compound	space group	system	theory	remark	result
In2AlSb2As	P3m1	-	SevenNet-0 (machine-learned potential)	-	shear modulus (Hill average) 13.69 GPa; Young's modulus (Hill average) 37.09 GPa; elastic constant C11 61.20 GPa; elastic constant C12 33.43 GPa; elastic constant C13 32.23 GPa; elastic constant C33 63.70 GPa
SiCO₄	Cc, monoclinic	-	SevenNet-l3i5 (machine-learned potential)	without LO-TO splitting	top optical phonon 1246 cm⁻¹
scandium gallium nitride (ScGaN₂)	P3̄m1, trigonal	-	MACE-MPA-0 (machine-learned potential)	-	energy of formation -0.96 eV per atom
SOD-MgO	-	-	rigid-ion Morse (force field)	-	energy relative to the P63/mmc structure 166.1 meV/atom
Cr₂Hf₄BN	P3̄m1, trigonal	-	PBEsol	-	net moment 0.55 μB per atom
SiNbN₂	P3m1, trigonal	-	MACE-MPA-0 (machine-learned potential)	-	energy of formation -0.79 eV per atom
nickel zinc oxide (NiZnO₂)	P4̄m2, tetragonal	-	MACE-MPA-0 (machine-learned potential)	not the ground state; doubtful: it relaxed to a cell whose proportions differ from the given one's by over 8%	bulk modulus 134 GPa
ThCN	C2/m, monoclinic	-	PBEsol	-	volume 16.5 Å³ per atom
Li2TaNbO6	R-3	+1% uniaxial strain along [11-20], other dimensions held	revPBE	doubtful	hole mass (harmonic mean over directions) 1.786 m_e
hafnium zirconium oxide (HfZrO₄)	Pmmn, orthorhombic	-3% equibiaxial strain in (001)	PBEsol	-	mean electron mass 1.01 electron masses
TiTa₃Co₈ intermetallic	P3m1, trigonal	-	EAM (force field)	without LO-TO splitting	top optical phonon 407 cm⁻¹
Ni2PAs	C2/m	+1.6% biaxial strain in the (100) plane	PBEsol	-	density of states within about 0.2 eV of the Fermi level 0.475 states/eV per atom; energy relative to the unstrained cell 5.565 meV/atom; mean in-plane stress, positive in tension 4.206 GPa